First-principles data

Y5Au2Si2 (Cmce)
functional: r2SCAN meta-GGA
colour CIELAB (L*): 74
colour CIELAB (a*): 2
colour CIELAB (b*): 3
colour CIELAB (C*): 3

RhAuZn4 (No. 71)
functional: r2SCAN meta-GGA
colour CIELAB (L*): 77
colour CIELAB (a*): 2
colour CIELAB (b*): 8
colour CIELAB (C*): 8

Y2Zn5Ga3 (No. 72)
functional: r2SCAN meta-GGA
colour CIELAB (L*): 78
colour CIELAB (a*): -1
colour CIELAB (b*): -1
colour CIELAB (C*): 1

Hf4MnIr3 (No. 139)
functional: r2SCAN meta-GGA
colour CIELAB (L*): 77
colour CIELAB (a*): 0.00
colour CIELAB (b*): 2
colour CIELAB (C*): 2

ZrNiCu (I4mm)
functional: r2SCAN meta-GGA
colour CIELAB (L*): 76
colour CIELAB (a*): 0.00
colour CIELAB (b*): 3
colour CIELAB (C*): 3

Ti4CO (No. 109)
functional: r2SCAN meta-GGA
colour CIELAB (L*): 76
colour CIELAB (a*): -1
colour CIELAB (b*): 4
colour CIELAB (C*): 4

CrFe4 (No. 69)
functional: r2SCAN meta-GGA
colour CIELAB (L*): 80
colour CIELAB (a*): 0.00
colour CIELAB (b*): 2
colour CIELAB (C*): 2

CaRh2 (No. 194)
functional: r2SCAN meta-GGA
colour CIELAB (L*): 81
colour CIELAB (a*): 1
colour CIELAB (b*): 0.00
colour CIELAB (C*): 1